Calculated properties

Compound & Symmetry & Case & Theory & Remark & Result \\
\hline
tetragonal Ca-Sc-Pt compound CaSc$_{2}$Pt$_{3}$ & P4/mmm & (101) surface plane, 12.4 Å slab & DFT-r2SCAN & doubtful & DOS within ~0.2 eV of E$_{F}$ 0.581 states/eV per atom \\
trigonal NiCuSb$_{2}$ (nickel copper antimonide) & P$\bar{3}$m1 & - & r²SCAN+rVV10 & - & DOS within ~0.2 eV of E$_{F}$ 0.358 states/eV per atom; average Fermi velocity 7.712 10⁵ m/s \\
monoclinic YbFeGe (ytterbium iron germanide) & C2/m & (010) surface plane, 8.2 Å slab & DFT-r2SCAN & - & DOS within ~0.2 eV of E$_{F}$ 1.838 states/eV per atom; DOS spin polarization near E$_{F}$ -43.46 %; max. atomic spin moment m$_{s}$ 2.834 μB \\
monoclinic Ag-Zn compound Ag$_{4}$Zn & C2/m & (110) surface plane, 10.2 Å slab & DFT-r2SCAN & - & DOS within ~0.2 eV of E$_{F}$ 0.308 states/eV per atom \\